Simulation summary

According to DFT (PBEsol), the neutral V_Zn defect (site 1 of 3) in cadmium zinc oxide (CdZn₃O₄) (P3m1) (32 atoms per supercell) (remark: doubtful: the moment doesn't fit the electron count, so bands are partly filled on this k-mesh) has a total spin magnetic moment of the cell of 1.776 μB and a highest spin magnetic moment among all atomic sites of 0.308 μB. At the DFT (PBE) level, a (100) slab of iron nickel boride (FeNiB₂) (Pmn2₁) (9.2 Å thick layer) (remark: doubtful) shows a surface energy per unit area of 2.98 J m⁻². According to PBEsol0, As1 O10 P1 Ta2 (C2) has a calculated E_gap of 5.93 eV. According to PBE+D3(BJ), the Se_N defect (site 1 of 4) in α-silicon nitride (site fraction 1/16) (remark: doubtful: it includes the strain energy of another functional's geometry) has a ΔE_sub of 6.34 eV.